Hf-O bond-breaking step in wet etching of HfO$_2$ (modeled by the Hf(OH)$_3$-OHf(OH)$_3$ cluster) by liquid water, hydrolysis pathway, in pure water, 2 extra water molecules treated explicitly by PBE0-D3(BJ)/SMD//B3LYP-D4 (remark: this method missed its lab check; includes the metal's uptake of water; the metal may hold too few waters; forms with a further bridge, which can be much lower, were left out) -> relative Gibbs energy of the pre-reactive complex (25 °C, separated reactants as zero) -61.8 kJ/mol, ΔG(separated reactants → TS) at 25 °C for Hf–O rupture -17.1 kJ/mol, relative Gibbs energy of the post-reaction complex (25 °C, separated reactants as zero) -22.1 kJ/mol
aqueous cleavage of the Si-Si bond of SiH$_2$-Si on an edge of a ten-atom silicon cage capped with H, as on a (100) face (a cluster model of silicon), by HF with H$_3$O⁺, 1 M pre-complexed etchant, +3 explicit H2O, direct reaction, no adduct formed by PBE0-D3(BJ)/SMD//B3LYP-D4 (remark: this method missed its lab check) -> relative Gibbs energy of the pre-reactive complex (25 °C, separated reactants as zero) 25.5 kJ/mol, free-energy barrier from the separated reactants for Si–F bond formation and Si–Si bond cleavage with 4 hydrogen transfers at 25 °C 135.4 kJ/mol, relative Gibbs energy of the post-reaction complex (25 °C, separated reactants as zero) -9.3 kJ/mol
aqueous H$_2$O$_2$/HF oxidation of the edge Si(OH)F-Si bond on an H-terminated Si10 cage representing Si(100), microsolvated by 3 additional waters, 1 M etchant with its components preassociated, oxidation via a stepwise route by ωB97M-V/SMD//B3LYP-D4 (remark: this method missed its lab check) -> relative Gibbs energy of the pre-reactive complex (25 °C, separated reactants as zero) 27.5 kJ/mol, G$_{rel}$ of the Si–O bond-forming, H-transfer transition state TS1 (25 °C, zero at separated reactants) 51.8 kJ/mol, free energy ΔG of the reaction intermediate referenced to infinitely separated reactants (adduct, 25 °C) 41.9 kJ/mol, free energy of the second transition state (Si–O bond forming, Si–Si and O–O bonds breaking, hydrogen transfer) with respect to the isolated reactants at 25 °C 63.3 kJ/mol, relative Gibbs energy of the post-reaction complex (25 °C, separated reactants as zero) -505.2 kJ/mol